Rb4TiO4 (C2/c) by r²SCAN -> magnetic moment 0.00 μB/atom
Ta2SnO6 (C2/c, no. 15) by r²SCAN -> magnetic moment 0.00 μB/atom
AlCuTe2 (P-4m2, no. 115) by HSE06+D3 -> magnetic moment 0.00 μB/atom
Pt2YPr2 (C2/m, no. 12) by r²SCAN (remark: 4f moments left out) -> magnetic moment 0.09 μB/atom
BaSbF5 (Pbcm) by r2SCAN+rVV10 -> magnetic moment 0.00 μB/atom
HgPt2 (Fd-3m, no. 227) by GGA-PBE -> magnetic moment 0.00 μB/atom
ZnO (P42/mnm) by HSE -> magnetic moment 0.00 μB/atom [lab value: ZnO (P63mc): saturation moment per atom = 0.0045 μB (298 K, defect-induced, 480 nm sputtered oxygen-tuned film; thicker films diamagnetic, SQUID magnetometry)]
Be2Hf (P6/mmm, no. 191) by r²SCAN -> magnetic moment 0.00 μB/atom
monoclinic double perovskite MnSr2TeO6 by r2SCAN+U -> magnetic moment 0.00 μB/atom
Pr2Co2Si2I (I4/mmm) by r²SCAN (remark: 4f moments left out) -> magnetic moment 0.00 μB/atom
ReWB4 (P-6m2, no. 187) by r²SCAN -> magnetic moment 0.00 μB/atom
SnRh (Pnma, no. 62) by r²SCAN -> magnetic moment 0.00 μB/atom
Ce2La2O7 (Fd-3m, no. 227) by r²SCAN -> magnetic moment 0.00 μB/atom
Ga2V (I41/amd, no. 141) by r²SCAN -> magnetic moment 0.00 μB/atom
ScRhTe (F-43m) by r2SCAN+D4 -> magnetic moment 0.00 μB/atom
RhKP (P4/nmm, no. 129) by vdW-DF3-opt2 -> magnetic moment 0.00 μB/atom
ZnB2O4 (Pc, no. 7) by r²SCAN -> magnetic moment 0.00 μB/atom
RhAc (Fm-3m, no. 225) by r2SCAN+rVV10 -> magnetic moment 0.00 μB/atom
Cd3Tl2Br8 (R-3m, no. 166) by r2SCAN+rVV10 -> magnetic moment 0.00 μB/atom
BaCaO4C4N4 (I-4, no. 82) by r²SCAN -> magnetic moment 0.00 μB/atom
LaTiSbO6 (P312) by r²SCAN -> magnetic moment 0.00 μB/atom
TiHf2O3 (P-62m, no. 189) by r²SCAN -> magnetic moment 0.00 μB/atom
Ga7Ni16Dy6 (Fm-3m, no. 225) by r²SCAN (remark: 4f moments left out) -> magnetic moment 0.07 μB/atom
K4CaC3N6 (R-3m, no. 166) by HSE -> magnetic moment 0.00 μB/atom